Formula; Symmetry; Case; Theory; Result
Ir4PtAl5 (105) surface; P4/mmm, No. 123; terminated by Ir4PtAl5 over Ir4PtAl5; r2SCAN meta-GGA; outward relaxation of surface Pt atoms relative to the slab center 0.02 Å
CaMg2N2; P-3m1; (10-12) surface, ending in N over Mg; r2SCAN meta-GGA; outward relaxation of surface N atoms relative to the slab center -0.26 Å
BaPtGa (100) surface; P2_13, No. 198; terminated by BaGa over Pt; r2SCAN meta-GGA; "outward relaxation of surface Ga atoms relative to the slab center -0.11 Å; outward relaxation of surface Ba atoms relative to the slab center -0.07 Å"
tetragonal MoGe2 (110) surface; -; terminated by MoGe2 over MoGe2; r2SCAN meta-GGA; "outward relaxation of surface Mo atoms relative to the slab center -0.15 Å; outward relaxation of surface Ge atoms relative to the slab center 0.04 Å"
Cu2MgSnTe4 (100) surface; P-42m, No. 111; terminated by a half-occupied layer of CuSn over 2 Te; r2SCAN+rVV10; "outward relaxation of surface Cu atoms relative to the slab center -2.21 Å; outward relaxation of surface Sn atoms relative to the slab center -0.83 Å"
Co3GaAl2 (001) surface; P4/mmm, No. 123; terminated by a half-occupied layer of Ga over Co; r2SCAN meta-GGA; outward relaxation of surface Ga atoms relative to the slab center -0.15 Å
SrGe2 (100) surface; Pnma, No. 62; terminated by Sr over Ge; r2SCAN meta-GGA; outward relaxation of surface Sr atoms relative to the slab center -0.35 Å
CrTi3S6 (11-26) surface; R-3, No. 148; terminated by 3 S over CrTi3; r2SCAN meta-GGA; outward relaxation of surface S atoms relative to the slab center 0.00 Å